First-principles data

[r²SCAN+rVV10] hydroxylated α-Al2O3(0001), with 15.3 bridging OH per nm², C atom (in a molecule with no bond to the surface; bonded to 3 H and N; one of 4 alike) of intact adsorbed W(NtBu)2(NMe2)2, coverage 0.73 per nm²: length of the shortest carbon–hydrogen bond = 1.09 Å, longest C–H bond = 1.10 Å, bond distance R(C–N) = 1.46 Å, perpendicular height above the outermost heavy atom of the adsorbate-free substrate = 3.2 Å